DFT results

PET-OMat-S (machine-learned potential) run on Ba₃LaAs₂ (space group C2/m), substitutional Pb impurity at the As site, 1/10 substitution finished: substitution energy E_sub = 1.2 eV
DFT (PBE) run on W₂S₃Se (space group P3m1), substitutional As impurity at the Se site, 1/4 substitution (remark: doubtful: it includes the strain energy of another functional's geometry) finished: substitution energy E_sub = 1.6 eV
LAK run on Pb₂SSe (space group R-3m), substitutional P impurity at the S site, 1/7 substitution (remark: doubtful: it includes the strain energy of another functional's geometry) finished: substitution energy E_sub = 2.5 eV
PET-OMAD-S (machine-learned potential) run on Ga₄Te₂SeS (space group P3m1), substitutional Si impurity at the Ga site (site 1 of 4), 1/16 substitution (remark: doubtful: it includes the strain energy of another functional's geometry) finished: substitution energy E_sub = 1.1 eV
DFT (PBEsol) run on GaAlSbAs (space group R3m), Se substituting for Sb, 1 in 7 finished: substitution energy E_sub = -0.2 eV
MACE-MPA-0 (machine-learned potential) run on ZrTaB₄ (space group P6/mmm), substitutional Hf impurity at the Zr site, 1/4 substitution finished: substitution energy E_sub = -0.1 eV
DFT (PBEsol) run on In₄Sb₃As (space group P3m1), substitutional Ru impurity at the In site (site 4 of 4), 1/16 substitution finished: substitution energy E_sub = 1.9 eV
DFT (PBEsol) run on Mg₃Pb₃S₅Se (space group P3m1), substitutional Ga impurity at the Pb site (site 3 of 3), 1/12 substitution (remark: doubtful) finished: substitution energy E_sub = 0.7 eV
PBE+D3(BJ) run on Al₂SbAs (space group P-4m2), substitutional P impurity at the As site, 1/8 substitution (remark: doubtful: it includes the strain energy of another functional's geometry) finished: substitution energy E_sub = -0.2 eV
rVV10 run on W₂Mo₂Te₅SSe₂ (space group Cm), substitutional Sb impurity at the Te site (site 4 of 5), 1/10 substitution finished: substitution energy E_sub = 1.1 eV
DFT (PBE) run on C49 ZrSi₂, substitutional Sn impurity at the Si site (next to 4 Si and 4 Zr), (001)-oriented, in-plane biaxial strain of +1.2%, 1 of 20 sites doped finished: substitution energy E_sub = 0.6 eV
DFT (LDA) run on AgCd₂CCl (space group Pm), substitutional Ni impurity at the Ag site, 1/6 substitution (remark: doubtful: it includes the strain energy of another functional's geometry) finished: substitution energy E_sub = 0.1 eV
DFT (r2SCAN) run on NiZnAl₄ (space group I422), substitutional Fe impurity at the Ni site, 1/4 substitution (remark: doubtful: it includes the strain energy of another functional's geometry) finished: substitution energy E_sub = 1.1 eV
DFT (LDA) run on In₄Al₂As₅Sb (space group P1), substitutional Sn impurity at the Al site (site 1 of 2), 1/4 substitution (remark: doubtful: it includes the strain energy of another functional's geometry) finished: substitution energy E_sub = 1.1 eV
SevenNet-0 (machine-learned potential) run on InGaAlBSb4 (space group Cm), Pb substituting for Ga, 1 in 4 finished: substitution energy E_sub = 0.5 eV
DFT (PBE) run on GaAlGeO5 (space group Pc), Cd substituting for Ga (6-fold site), 1 in 4 finished: substitution energy E_sub = 3.7 eV